| formula | symmetry | method | minimum U–Se interatomic distance [angstrom] | minimum Sm–Se interatomic distance [angstrom] | minimum Cs–Se interatomic distance [angstrom] |
|---|---|---|---|---|---|
| Cs2 Se6 Sm2 U1 | No. 12 | r2SCAN+rVV10 | 2.85 | 2.93 | 3.60 |